When a neutral Sn interstitial in Sn2Ge5C (Pm) (32-atom cell) is calculated with r2SCAN (remark: doubtful: the result may have an error that comes from the set-up or the analysis), the max. displacement of host atoms is 3.941 Å.